At the r2SCAN with HSE06 band edges level, Sr on Zn's site in zinc-blende ZnS (F-43m) (in the growth that favours it most, with chemical potentials relative to the elements of -4.89 eV for Sr and -1.97 eV for Zn) (remark: not converged with the cell's size; not checked against measurements) shows a formation energy in the 0 charge state with the Fermi level at the valence band maximum of 2.12 eV and a defect formation energy with EF halfway between the VBM and CBM of 2.12 eV. According to r2SCAN with HSE06 band edges, the point defect Y(Al) in rhombohedral lanthanum aluminate (R3̄c) (at the chemical-potential limit giving the lowest formation energy, Δμ(Y) = -1.25 eV, Δμ(Al) = -0.43 eV (elemental references)) (remark: not checked against measurements) has a formation energy in the 0 charge state with the Fermi level at the valence band maximum of 2.67 eV and a defect formation energy with EF halfway between the VBM and CBM of 2.67 eV. According to r2SCAN with HSE06 band edges + a hydrogenic model with r2SCAN's band mass, the point defect Agᵢ in cubic ordered In₀.₂₅Al₀.₇₅P (P4̄3m) (ordered alloy, under the most favorable growth conditions for the defect, Δμ_Ag = 0 eV relative to the elemental phase) (remark: a lower state may be missing; not checked against measurements) has a formation energy in the 0 charge state with the Fermi level at the valence band maximum of 2.97 eV. At the r2SCAN with HSE06 band edges level, the point defect Ptᵢ in cubic ordered Ga₀.₈₇₅Al₀.₁₂₅As (F4̄3m) (ordered alloy, under the most favorable growth conditions for the defect, Δμ_Pt = -1.24 eV relative to the elemental phase) (remark: a lower state may be missing; not checked against measurements) shows a formation energy in the +1 charge state with the Fermi level at the valence band maximum of 2.78 eV, a formation energy in the 0 charge state with the Fermi level at the valence band maximum of 2.93 eV and a defect formation energy with EF halfway between the VBM and CBM of 2.93 eV. According to r2SCAN with HSE06 band edges, the point defect As(Se) in cubic ordered Mg₀.₂₅Zn₀.₇₅Se (P4̄3m) (ordered alloy, under the most favorable growth conditions for the defect, Δμ_As = -0.22 eV and Δμ_Se = -1.48 eV relative to the elemental phases) (remark: not checked against measurements) has a formation energy in the +3 charge state with the Fermi level at the valence band maximum of 1.18 eV, a formation energy in the +2 charge state with the Fermi level at the valence band maximum of 0.88 eV, a formation energy in the +1 charge state with the Fermi level at the valence band maximum of 0.96 eV, a formation energy in the 0 charge state with the Fermi level at the valence band maximum of 1.19 eV, a formation energy in the -1 charge state with the Fermi level at the valence band maximum of 2.15 eV and a defect formation energy with EF halfway between the VBM and CBM of 0.84 eV. At the r2SCAN+rVV10 with HSE06 band edges level, the point defect Pdᵢ in monoclinic arsenic triselenide (C2/m) (at the chemical-potential limit giving the lowest formation energy, Δμ(Pd) = -0.9 eV (elemental reference)) (remark: a lower state may be missing; not checked against measurements) shows a formation energy in the +2 charge state with the Fermi level at the valence band maximum of 0.72 eV, a formation energy in the +1 charge state with the Fermi level at the valence band maximum of 0.99 eV, a formation energy in the 0 charge state with the Fermi level at the valence band maximum of 1.25 eV and a defect formation energy with EF halfway between the VBM and CBM of 1.25 eV. At the r2SCAN with HSE06 band edges level, Er on Al's site in zinc-blende AlP (F-43m) (in the growth that favours it most, with chemical potentials relative to the elements of -2.17 eV for Er and 0 eV for Al) (remark: the guest's 4f shell is frozen; not checked against measurements) shows a formation energy in the 0 charge state with the Fermi level at the valence band maximum of 2.17 eV and a defect formation energy with EF halfway between the VBM and CBM of 2.17 eV. At the hybrid DFT (HSE06) level, the point defect Ge(S) in rock salt lead sulfide (chemical potentials referenced to the elemental phases) (remark: not checked against measurements) shows a formation energy in the +2 charge state with the Fermi level at the valence band maximum of 3.25 eV. According to r2SCAN with HSE06 band edges, the point defect Agᵢ in ferroelectric lithium niobate (R3c) (at the chemical-potential limit giving the lowest formation energy, Δμ(Ag) = 0 eV (elemental reference)) (remark: a lower state may be missing; the guest may have taken a host atom's site; not checked against measurements) has a formation energy in the +3 charge state with the Fermi level at the valence band maximum of -4.42 eV, a formation energy in the +2 charge state with the Fermi level at the valence band maximum of -2.67 eV, a formation energy in the +1 charge state with the Fermi level at the valence band maximum of -0.73 eV and a defect formation energy with EF halfway between the VBM and CBM of 1.78 eV. At the r2SCAN with HSE06 band edges level, the point defect Ag(Nb) in B-niobium pentoxide (at the chemical-potential limit giving the lowest formation energy, Δμ(Ag) = 0 eV, Δμ(Nb) = -7.36 eV (elemental references)) (remark: not checked against measurements) shows a formation energy in the +5 charge state with the Fermi level at the valence band maximum of -1.25 eV, a formation energy in the +4 charge state with the Fermi level at the valence band maximum of 0.17 eV, a formation energy in the +3 charge state with the Fermi level at the valence band maximum of 1.11 eV, a formation energy in the +2 charge state with the Fermi level at the valence band maximum of 2.96 eV, a formation energy in the +1 charge state with the Fermi level at the valence band maximum of 4.27 eV and a formation energy in the 0 charge state with the Fermi level at the valence band maximum of 5.60 eV. At the r2SCAN+rVV10 with HSE06 band edges level, the point defect Naᵢ in tetragonal ordered AlSb₀.₅As₀.₅ (P4̄m2) (ordered alloy, under the most favorable growth conditions for the defect, Δμ_Na = -0.67 eV relative to the elemental phase) (remark: a lower state may be missing; not checked against measurements) shows a formation energy in the +1 charge state with the Fermi level at the valence band maximum of 0.05 eV and a defect formation energy with EF halfway between the VBM and CBM of 0.71 eV. According to hybrid DFT (HSE06), the point defect Ce(Be) in bromellite (beryllium oxide) (chemical potentials referenced to the elemental phases) (remark: a hybrid suits this metal reservoir poorly; not checked against measurements) has a formation energy in the -2 charge state with the Fermi level at the valence band maximum of 24.15 eV and a formation energy in the -3 charge state with the Fermi level at the valence band maximum of 32.98 eV. According to r2SCAN+rVV10 with HSE06 band edges, Ca on Ge's site in Ge4SeS3 (P-1) (an ordered alloy, on the 2i site with 3 S neighbours at a mean 2.44 Å, in the growth that favours it most, with chemical potentials relative to the elements of -4.42 eV for Ca and 0 eV for Ge) (remark: not checked against measurements) has a formation energy in the 0 charge state with the Fermi level at the valence band maximum of 0.62 eV and a defect formation energy with EF halfway between the VBM and CBM of 0.62 eV. According to r2SCAN with HSE06 band edges, Na on Al's site in luzonite Ga3AlAs4 (P-43m) (an ordered alloy, in the growth that favours it most, with chemical potentials relative to the elements of -0.85 eV for Na and -1.07 eV for Al) (remark: not converged with the cell's size; not checked against measurements) has a formation energy in the +1 charge state with the Fermi level at the valence band maximum of 2.87 eV. According to r2SCAN with HSE06 band edges, the point defect Nb(Y) in rhombohedral yttrium oxyfluoride (at the chemical-potential limit giving the lowest formation energy, Δμ(Nb) = 0 eV, Δμ(Y) = -3.25 eV (elemental references)) (remark: not checked against measurements) has a formation energy in the +2 charge state with the Fermi level at the valence band maximum of -6.28 eV, a formation energy in the +1 charge state with the Fermi level at the valence band maximum of -2.46 eV, a formation energy in the 0 charge state with the Fermi level at the valence band maximum of 1.80 eV, a formation energy in the -1 charge state with the Fermi level at the valence band maximum of 7.95 eV, a formation energy in the -2 charge state with the Fermi level at the valence band maximum of 14.04 eV and a formation energy in the -3 charge state with the Fermi level at the valence band maximum of 20.35 eV. According to r2SCAN with HSE06 band edges, the point defect Ir(Sc) in cubic scandium oxide (substitutional 8a site bonded to 6 O, mean bond length at the site 2.12 Å, chemical-potential limit that minimises the formation energy, μ_Ir − μ_Ir(elemental) = 0 eV, μ_Sc − μ_Sc(elemental) = -7.52 eV) (remark: not checked against measurements) has a formation energy in the +3 charge state with the Fermi level at the valence band maximum of -4.06 eV, a formation energy in the +2 charge state with the Fermi level at the valence band maximum of -3.17 eV, a formation energy in the +1 charge state with the Fermi level at the valence band maximum of -1.49 eV, a formation energy in the 0 charge state with the Fermi level at the valence band maximum of 0.88 eV, a formation energy in the -1 charge state with the Fermi level at the valence band maximum of 5.62 eV and a formation energy in the -2 charge state with the Fermi level at the valence band maximum of 10.35 eV. At the hybrid DFT (HSE06) level, the point defect Ir(Al) in tetragonal ordered Ga₀.₅Al₀.₅Sb (P4̄m2) (atomically ordered alloy, each species in equilibrium with its pure elemental phase) (remark: a hybrid suits this metal reservoir poorly; not checked against measurements) shows a formation energy in the -1 charge state with the Fermi level at the valence band maximum of 2.83 eV and a formation energy in the -2 charge state with the Fermi level at the valence band maximum of 3.88 eV. At the r2SCAN with HSE06 band edges level, the point defect Feᵢ in magnesium aluminate spinel (Fd3̄m) (at the chemical-potential limit giving the lowest formation energy, Δμ(Fe) = 0 eV (elemental reference)) (remark: a lower state may be missing; an unsure finite-size correction; not checked against measurements) shows a formation energy in the +4 charge state with the Fermi level at the valence band maximum of -5.12 eV and a formation energy in the +3 charge state with the Fermi level at the valence band maximum of -4.84 eV. According to hybrid DFT (HSE06), interstitial Mo in rhombohedral BaTiO3 (R3m) (with the pure elements as reservoirs) (remark: a lower state may be missing; the guest may have taken a host atom's site; a hybrid suits this metal reservoir poorly; not checked against measurements) has a formation energy in the +5 charge state with the Fermi level at the valence band maximum of -7.31 eV, a formation energy in the +4 charge state with the Fermi level at the valence band maximum of -5.02 eV and a formation energy in the +3 charge state with the Fermi level at the valence band maximum of -2.41 eV. According to r2SCAN+rVV10 with HSE06 band edges, the point defect Mn(Pb) in B1 lead selenide (at the chemical-potential limit giving the lowest formation energy, Δμ(Mn) = -0.66 eV, Δμ(Pb) = 0 eV (elemental references)) (remark: not checked against measurements) has a formation energy in the 0 charge state with the Fermi level at the valence band maximum of 0.49 eV and a defect formation energy with EF halfway between the VBM and CBM of 0.49 eV. According to r2SCAN with HSE06 band edges, Fe on Al's site in InAl3As4 (P-43m) (an ordered alloy, in the growth that favours it most, with chemical potentials relative to the elements of -0.04 eV for Fe and -1.07 eV for Al) (remark: the defect may not keep this charge in a larger cell; not checked against measurements) has a formation energy in the +2 charge state with the Fermi level at the valence band maximum of 1.53 eV. At the r2SCAN with HSE06 band edges level, the point defect Sb(Ga) in cubic ordered Ga₀.₇₅Al₀.₂₅P (P4̄3m) (ordered alloy, under the most favorable growth conditions for the defect, Δμ_Sb = 0 eV and Δμ_Ga = -1.05 eV relative to the elemental phases) (remark: not checked against measurements) shows a formation energy in the +2 charge state with the Fermi level at the valence band maximum of -0.21 eV, a formation energy in the +1 charge state with the Fermi level at the valence band maximum of 0.79 eV, a formation energy in the 0 charge state with the Fermi level at the valence band maximum of 2.24 eV and a defect formation energy with EF halfway between the VBM and CBM of 1.93 eV. At the r2SCAN with HSE06 band edges level, the point defect Moᵢ in monoclinic Al₇BN₈ (Cm) (ordered alloy, under the most favorable growth conditions for the defect, Δμ_Mo = 0 eV relative to the elemental phase) (remark: a lower state may be missing; not checked against measurements) shows a formation energy in the +2 charge state with the Fermi level at the valence band maximum of 0.27 eV, a formation energy in the +1 charge state with the Fermi level at the valence band maximum of 1.99 eV, a formation energy in the 0 charge state with the Fermi level at the valence band maximum of 4.40 eV, a formation energy in the -1 charge state with the Fermi level at the valence band maximum of 8.60 eV, a formation energy in the -2 charge state with the Fermi level at the valence band maximum of 13.30 eV and a formation energy in the -3 charge state with the Fermi level at the valence band maximum of 18.36 eV. At the r2SCAN with HSE06 band edges level, the point defect Ti(Cu) in cubic cuprous oxide (Pn3̄m) (at the chemical-potential limit giving the lowest formation energy, Δμ(Ti) = -6.86 eV, Δμ(Cu) = 0 eV (elemental references)) (remark: not checked against measurements) shows a formation energy in the 0 charge state with the Fermi level at the valence band maximum of 5.73 eV. At the r2SCAN with HSE06 band edges + a polaron self-interaction correction level, Gd incorporated on the Ge sublattice in rutile GeO2 (under the most favourable growth conditions for the dopant, Δμ_Gd = -8.31 eV and Δμ_Ge = -3.25 eV relative to the elemental phases) (remark: the guest's 4f shell is frozen; not checked against measurements) shows a formation energy in the 0 charge state with the Fermi level at the valence band maximum of 5.13 eV. At the r2SCAN+rVV10 with HSE06 band edges + a hydrogenic model with r2SCAN's band mass level, the point defect Naᵢ in tetragonal ordered Mg₀.₅Zn₀.₅Se (P4̄m2) (ordered alloy, under the most favorable growth conditions for the defect, Δμ_Na = -1.12 eV relative to the elemental phase) (remark: a lower state may be missing; not checked against measurements) shows a formation energy in the 0 charge state with the Fermi level at the valence band maximum of 2.16 eV. According to r2SCAN with HSE06 band edges, the point defect Wᵢ in zinc blende silicon carbide (at the chemical-potential limit giving the lowest formation energy, Δμ(W) = -0.15 eV (elemental reference)) (remark: a lower state may be missing; the defect may not keep this charge in a larger cell; an unsure finite-size correction; not checked against measurements) has a formation energy in the +5 charge state with the Fermi level at the valence band maximum of 7.58 eV. According to r2SCAN with HSE06 band edges + a polaron self-interaction correction, Pd on Pb's site in Pb2ZrTiO6 (R3m) (on the 3a site with 9 O neighbours at a mean 2.77 Å, in the growth that favours it most, with chemical potentials relative to the elements of 0 eV for Pd and -1.25 eV for Pb) (remark: a lower state may be missing; not checked against measurements) has a formation energy in the +1 charge state with the Fermi level at the valence band maximum of 0.35 eV. At the r2SCAN with HSE06 band edges level, N on O's site in tetragonal PbTiO3 (P4mm) (on the 2c site with 2 Ti neighbours at a mean 1.97 Å, in the growth that favours it most, with chemical potentials relative to the elements of -1.03 eV for N and -2.69 eV for O) (remark: an unsure finite-size correction; not checked against measurements) shows a formation energy in the +5 charge state with the Fermi level at the valence band maximum of 1.03 eV. According to r2SCAN+rVV10 with HSE06 band edges, the point defect Te(S) in wurtzite cadmium sulfide (P6₃mc) (at the chemical-potential limit giving the lowest formation energy, Δμ(Te) = 0 eV, Δμ(S) = -0.54 eV (elemental references)) (remark: the defect may not keep this charge in a larger cell; not checked against measurements) has a formation energy in the +1 charge state with the Fermi level at the valence band maximum of 0.38 eV. At the r2SCAN+rVV10 with HSE06 band edges level, Bi on Al's site in Al4Sb3As (P-43m) (an ordered alloy, in the growth that favours it most, with chemical potentials relative to the elements of 0 eV for Bi and -0.45 eV for Al) (remark: not checked against measurements) shows a formation energy in the +2 charge state with the Fermi level at the valence band maximum of 0.59 eV, a formation energy in the +1 charge state with the Fermi level at the valence band maximum of 0.74 eV, a formation energy in the 0 charge state with the Fermi level at the valence band maximum of 1.36 eV, a formation energy in the -2 charge state with the Fermi level at the valence band maximum of 4.94 eV and a defect formation energy with EF halfway between the VBM and CBM of 1.36 eV. At the r2SCAN with HSE06 band edges level, the point defect Si(Al) in cubic ordered Ga₀.₂₅Al₀.₇₅P (P4̄3m) (ordered alloy, under the most favorable growth conditions for the defect, Δμ_Si = -0.25 eV and Δμ_Al = -1.38 eV relative to the elemental phases) (remark: not checked against measurements) shows a formation energy in the +1 charge state with the Fermi level at the valence band maximum of -1.22 eV, a formation energy in the -1 charge state with the Fermi level at the valence band maximum of 3.92 eV and a defect formation energy with EF halfway between the VBM and CBM of -0.07 eV.